DFT results

DFT-PBEsol predicts that an fcc Cu bicrystal with substitutional Ta at its Σ5 (310)[001] symmetric tilt boundary (tantalum at an areal density of one atom per 0.20 nm² of interface, tensile loading normal to the interface at 0 K, no transverse strain allowed, 40-site bicrystal with a minimum width of 3.6 Å and interfaces 12 Å apart) (remark: not checked against measurements) has a relative change in theoretical tensile strength from the clean GB of 26.1 %.